Computed values

Within r2SCAN+rVV10 shifted to the HSE06 gap, Bi3ScSr3 (space group C2/m) is found to have a 589 nm refractive index for polarization 23° off the c-axis of 3.89, a n (E ∥ b, λ = 589 nm) of 4.33 and a refractive index at 589 nm for light polarized at 31° to a of 4.41.

AgAuHF6 (space group P1) was studied in r2SCAN shifted to the HSE06 gap, where its refractive index at 589 nm for light polarized at 51° to b equals 1.68, its refractive index at 589 nm for light polarized at 44° to a equals 1.89 and its 589 nm refractive index for polarization 46° off the c-axis equals 2.08.

Within r2SCAN shifted to the HSE06 gap, YbRaSi4N7 (space group P6_3mc) is found to have an ordinary refractive index at 589 nm of 2.08 and an index of refraction for c-polarized light (589 nm) of 2.07.

ordered InBr0.8Cl0.2 (space group R-3m) was studied in r2SCAN+rVV10 shifted to the HSE06 gap, where its ordinary refractive index at 589 nm equals 2.76 and its index of refraction for c-polarized light (589 nm) equals 2.74.

Within r2SCAN shifted to the HSE06 gap+SOC, TlRb2AsF6 (space group R3) is found to have an ordinary refractive index at 589 nm of 1.67 and an index of refraction for c-polarized light (589 nm) of 1.63.

Within r2SCAN+U shifted to the HSE06 gap, MnCa2O3 (space group P-3m1) is found to have an ordinary refractive index at 589 nm of 1.93 and an index of refraction for c-polarized light (589 nm) of 1.92.

Within r2SCAN shifted to the HSE06 gap, Rb3K(TeO3)2 (space group P-3m1) is found to have an ordinary refractive index at 589 nm of 1.77 and an index of refraction for c-polarized light (589 nm) of 1.67.

sodium metasilicate (Na2SiO3) (space group Cmc2_1) was studied in r2SCAN shifted to the HSE06 gap, where its refractive index along the a axis at 589 nm equals 1.53, its n (E ∥ b, λ = 589 nm) equals 1.53 and its index of refraction for c-polarized light (589 nm) equals 1.52. Experimentally, it has a refractive index of 1.52 (orthorhombic, single listed value) and a refractive index of 1.52 (at 589 nm).

Within r2SCAN shifted to the HSE06 gap, AgAs3O8 (space group C2/m) is found to have a n (E ∥ b, λ = 589 nm) of 1.86, a refractive index at 589 nm for light polarized at 38° to a of 1.89 and a 589 nm refractive index for polarization 40° off the c-axis of 2.02.

Within r2SCAN+U shifted to the HSE06 gap, CeH2CP2O6 (space group C2/m) is found to have a refractive index at 589 nm for light polarized at 21° to a of 1.89, a n (E ∥ b, λ = 589 nm) of 1.97 and a 589 nm refractive index for polarization 44° off the c-axis of 2.02.

NiBrCl (space group Pmn2_1) was studied in r2SCAN+U+rVV10 shifted to the HSE06 gap, where its refractive index along the a axis at 589 nm equals 2.10, its n (E ∥ b, λ = 589 nm) equals 2.09 and its index of refraction for c-polarized light (589 nm) equals 2.02.

arsenic(II) sulfide (As4S4) (space group C2/c) was studied in r2SCAN+rVV10 shifted to the HSE06 gap, where its 589 nm refractive index for polarization 8° off the c-axis equals 2.86, its n(589 nm) nearly ⊥ bc equals 2.92 and its n (E ∥ b, λ = 589 nm) equals 2.93. In the lab, As4S4 (realgar, P21/c) shows a refractive index of 2.684 (at 589 nm, biaxial crystal).

C12H12F4O8Zn (space group P-1) was studied in r2SCAN+rVV10 shifted to the HSE06 gap, where its refractive index at 589 nm for light polarized at 43° to a equals 1.52, its refractive index at 589 nm for light polarized at 10° to b equals 1.72 and its 589 nm refractive index for polarization 36° off the c-axis equals 1.75.

Within r2SCAN+rVV10 shifted to the HSE06 gap, AgCuRb4As2 (space group C2/m) is found to have a n (E ∥ b, λ = 589 nm) of 2.59, a refractive index at 589 nm for light polarized at 12° to a of 3.14 and a 589 nm refractive index for polarization 11° off the c-axis of 3.31.

Within r2SCAN+U shifted to the HSE06 gap, RaCuFeCmO5 (space group P4mm) is found to have an ordinary refractive index at 589 nm of 2.47 and an index of refraction for c-polarized light (589 nm) of 2.12.

strontium sulfate (SrSO4) (space group I4_1/a) was studied in r2SCAN shifted to the HSE06 gap, where its ordinary refractive index at 589 nm equals 1.67 and its index of refraction for c-polarized light (589 nm) equals 1.66. When SrSO4 (celestine) is measured, the refractive index is 1.624 (at 589 nm, orthorhombic). When SrSO4 (celestite, Pnma) is measured, the refractive index is 1.62 (at 589 nm).